DFT results

ZnNi3Fe2O8 in R-3m
functional: r2SCAN
remark: the magnetic order is undecided
net magnetic moment μ: 0.43 μ_B/atom

orthorhombic barium gadolinium lutetium oxide (BaGdLuO4) in Cmcm, no. 63
functional: r2SCAN
net magnetic moment μ: 0.00 μ_B/atom

Y4CoNi3Sb4 in P-43m
functional: PBEsol
remark: the magnetic order is undecided
net magnetic moment μ: 0.02 μ_B/atom

hexagonal Ni2Y4Ge3Si3 in P6/mmm, no. 191
functional: r2SCAN
net magnetic moment μ: 0.00 μ_B/atom

hexagonal vanadium monoselenide in P6_3/mmc, no. 194
functional: HSE06
net magnetic moment μ: 0.00 μ_B/atom

LuCu2ScS4 in Pm
functional: HSEsol
net magnetic moment μ: 0.00 μ_B/atom

monoclinic Na4O3 in C2/m, no. 12
functional: PBE
net magnetic moment μ: 0.00 μ_B/atom

tetragonal lutetium oxychloride in P4/nmm, no. 129
functional: PBE
net magnetic moment μ: 0.00 μ_B/atom

tetragonal beryllium metaphosphate in P4_32_12, no. 96
functional: r2SCAN
net magnetic moment μ: 0.00 μ_B/atom

tetragonal lithium manganese copper phosphide (Li2Mn3CuP3) in P-4m2, no. 115
functional: r2SCAN
net magnetic moment μ: 0.00 μ_B/atom

tetragonal Eu4CaBr4F6 in I4mm, no. 107
functional: r2SCAN
remark: the magnetic order is undecided
net magnetic moment μ: 1.87 μ_B/atom

monoclinic rubidium nickel oxide (Rb4NiO3) in Cc, no. 9
functional: r2SCAN
net magnetic moment μ: 0.25 μ_B/atom

monoclinic barium lanthanum molybdenum oxide (Ba2LaMoO6) in C2/m, no. 12
functional: r2SCAN+U
net magnetic moment μ: 0.00 μ_B/atom

rhombohedral sodium lithium lutetium oxide (NaLiLu2O4) in R3m, no. 160
functional: HSE06
net magnetic moment μ: 0.00 μ_B/atom

tetragonal In5AgPo8 in P-4, no. 81
functional: r2SCAN+rVV10
net magnetic moment μ: 0.00 μ_B/atom

cubic Ca2AgGa intermetallic in Fm-3m, no. 225
functional: r2SCAN
net magnetic moment μ: 0.00 μ_B/atom

ammonium chloride phase III
functional: r2SCAN+rVV10
net magnetic moment μ: 0.00 μ_B/atom

Ba2LaIrO6 in R-3
functional: r2SCAN
net magnetic moment μ: 0.20 μ_B/atom

cubic Li2NdPb6 intermetallic in F-43m, no. 216
functional: r2SCAN
remark: 4f moments left out
net magnetic moment μ: 0.00 μ_B/atom

monoclinic lithium copper hafnium oxide (Li2CuHfO4) in C2/m, no. 12
functional: r2SCAN
net magnetic moment μ: 0.00 μ_B/atom

trigonal cesium aluminum molybdate in P-3, no. 147
functional: r2SCAN
net magnetic moment μ: 0.00 μ_B/atom

rhombohedral magnesium nickel oxide (Mg3Ni4O8) in R-3m, no. 166
functional: r2SCAN
net magnetic moment μ: 0.00 μ_B/atom

tetragonal lutetium nickel antimonide (Lu2NiSb4) in P-4m2, no. 115
functional: r2SCAN
net magnetic moment μ: 0.00 μ_B/atom

hexagonal vanadium molybdenum nitride (VMoN2) in P-6m2, no. 187
functional: PBE
net magnetic moment μ: 0.00 μ_B/atom